Simulation summary

Crystal & Space group & Case & Theory & Remark & Result \\
\hline
Ag$_{24}$RuSb$_{7}$O$_{32}$ (110) surface & C2, No. 5 & - & r²SCAN & may be polar & surface energy 0.66 J/m2 \\
CaHfO$_{3}$ (100) surface & P4$_{2}$mc, No. 105 & different surface termination & r²SCAN & - & surface energy 1.34 J/m2 \\
Sc$_{4}$Sb$_{2}$N$_{3}$ & P-3m1, No. 164 & - & r²SCAN & - & formation energy -1.60 eV/atom \\
K$_{2}$VSbSe$_{2}$S$_{3}$ & Pnma, No. 62 & - & r²SCAN+rVV10 & - & bulk modulus 16 GPa \\
Gd$_{2}$O$_{2}$(SO$_{4}$) & C2/c, No. 15 & - & r²SCAN, with HSE06's ε∞ & - & highest vibration at Γ, with the longitudinal shift 1240 cm⁻¹ \\
Mg$_{8}$Cu$_{9}$Be$_{4}$ & P1, No. 1 & - & GGA-PBEsol & - & magnetic moment 0.00 μB/atom \\
Pr$_{3}$NiTe (10-1) surface & P2$_{1}$/m, No. 11 & spin-unpolarized & r²SCAN+rVV10 & - & surface energy 0.70 J/m2 \\
ZnBeS$_{2}$ & Pmn2$_{1}$, No. 31 & - & r²SCAN, without spin-orbit coupling, over all directions & - & electron effective mass 0.41 m_e \\
NbSb3O8 & P-1 & - & r²SCAN & - & theoretical band gap 2.12 eV \\
Zr$_{8}$N$_{9}$ & P-3m1, No. 164 & - & r²SCAN & - & mean surface energy of the equilibrium shape 0.81 J/m²; share of the equilibrium shape on its main form of face 58 %; flatness of the equilibrium shape 2.91; elongation of the equilibrium shape 1; sphericity of the equilibrium shape 0.71; formation energy of a 5 nm particle -1.728 eV per atom \\
NbPt$_{5}$Si & P4/mmm, No. 123 & - & r²SCAN+rVV10 & - & volume 15.4 Å³/atom \\
K$_{12}$Hg$_{2}$BiTe$_{5}$ & R-3m, No. 166 & - & r²SCAN+rVV10 & - & volume 42.9 Å³/atom \\